According to rev-vdW-DF2, GeZrCSn [No. 156] has a formation energy from the elements of 0.38 eV/atom.

According to DFT (LDA), Fe₂Co₂PdNi [No. 8] has a largest local magnetic moment (spin contribution) of 2.606 Bohr magnetons.